{"compound": "YMnSn2", "space_group": "Pbam", "method": "r2SCAN", "distance between the nearest manganese and tin atoms [Å]": 2.75, "Sn–Sn nearest-neighbor distance [Å]": 2.85, "distance between the nearest yttrium and tin atoms [Å]": 3.03}
{"compound": "CaRu2Ge2", "space_group": "I4/mmm", "method": "r2SCAN", "distance between the nearest ruthenium and germanium atoms [Å]": 2.42, "distance between the nearest calcium and ruthenium atoms [Å]": 3.27}